{"formula": "YAG (Y3Al5O12)", "sg": "Ia-3d", "case": "interstitial Ar", "xc": "r2SCAN", "remark": "the guest may have taken a host atom's site", "argon Bader net charge at a total defect charge of +2 [e]": -0.06}